Calculated properties

At the DFT (PBE) level, Zn3HgS4 (P-43m) shows a ΔH_mix relative to ZnS (F4̄3m) and HgS (F4̄3m) of 18.93 meV per atom.